DFT results

Ta3Mo2Fe(101) surface (P4/mmm, tetragonal), 9.0 Å film by HISS → net magnetic moment μ 0.33 μB/atom
CoCu3 (C2/m, monoclinic) by hybrid DFT (HSE06) → net magnetic moment μ 0.50 μB/atom